Computed values

| crystal | space group | theory | volume [Å³/atom] |
|---|---|---|---|
| MgCd6Se5Te2 | R3m | DFT (r2SCAN) | 30.4 |
| Zn6Se5Te | P-3m1 | DFT (PBEsol) | 19.1 |
| Cd4Bi2O | I4/mmm | MACE-MPA-0 (machine-learned potential) | 24.2 |
| ZrMo3Se8 | R-3m | rev-vdW-DF2 | 21.4 |
| CdSr2O3 | C2/m | MACE-MPA-0 (machine-learned potential) | 16.1 |
| V3Mo3Sn2 | R-3 | DFT (PBEsol) | 15.4 |
| PN2Cl5 | P1 | r2SCAN+D3(BJ) | 26.0 |
| Ti2MnPd2CoAl2 | P-4m2 | N12 | 13.4 |